DFT results

crystal; space group; case; functional; result
La2ScFeO6; P-6m2; -; r²SCAN; mean atomic volume 18 Å^3/atom
Ta5CN4; R-3m; at 1.5 GPa; r²SCAN; density of electronic states g(E) within roughly 0.2 eV on either side of the Fermi level 0.339 states/eV per atom
VRu₂WN₄; P3m1, No. 156; -; TASK; calculated VBM–CBM gap 0.0 eV
In₃AlSb₄; R3̄m, No. 166; -; PET-OMat-S (machine-learned potential); enthalpy of formation 0.0 eV per atom